First-principles data

DFT-PBEsol gives Sc2Pt8AlSb in R3m (at 3 GPa) a cell volume per atom of 17 Å3/atom.

DFT-PBEsol gives NiAs-type PtBi in P63/mmc a lowest Γ-point phonon frequency excluding acoustic modes (imaginary reported as negative) of 70.14 1/cm.

SevenNet-0 (machine-learned potential) predicts that ErMn2AlAs in I4mm (remark: without LO-TO splitting) has a highest phonon wavenumber at q = 0 (without LO–TO splitting) of 340 1/cm.

HSEsol gives SnO2 in Pbca (on the lattice of TiO2) a calculated direct gap E_g,dir of 3.043 eV. Experiment gives SnO2 (P42/mnm) a band gap of 3.6 eV (n-type).